{"compound": "HfTa₂MoC₃", "space_group": "R3m, no. 160", "system": "(112̄0) facet, 7.8-Å-thick slab", "method": "hybrid DFT (HSE06)", "computed energy gap [eV]": 0.00}